First-principles data

| Formula | Space group | Functional | Result |
|---|---|---|---|
| MgPbSnTe3 | P3m1 | DFT (PBEsol) | Hill-averaged shear modulus GH 24.44 GPa; Hill Young's modulus EH 62.48 GPa; elastic tensor component C11 77.12 GPa; elastic tensor component C12 26.96 GPa; elastic tensor component C13 36.49 GPa; elastic tensor component C33 68.66 GPa |
| InMn5 | Cmmm, no. 65 | PET-OMat-S (machine-learned potential) | Hill-averaged shear modulus GH 64.49 GPa; Hill Young's modulus EH 165.4 GPa; Poisson's ratio from the Hill-averaged bulk and shear moduli 0.282; vL (polycrystal) 5.056 km/s; isotropic aggregate VS 2.785 km/s; ΘD (elastic) 393.4 K |
| CuAg3Al3 | R3m | EAM (force field) | Hill-averaged shear modulus GH 33.37 GPa; Hill Young's modulus EH 90.64 GPa; elastic tensor component C11 164.8 GPa; elastic tensor component C12 87.36 GPa; elastic tensor component C13 75.63 GPa; elastic tensor component C33 152.9 GPa |
| CdAg2GeS2Se2 | Fmm2, no. 42 | SevenNet-0 (machine-learned potential) | Hill-averaged shear modulus GH 10.35 GPa; Hill Young's modulus EH 28.90 GPa; Poisson's ratio from the Hill-averaged bulk and shear moduli 0.396; vL (polycrystal) 3.447 km/s; isotropic aggregate VS 1.431 km/s; ΘD (elastic) 163.6 K |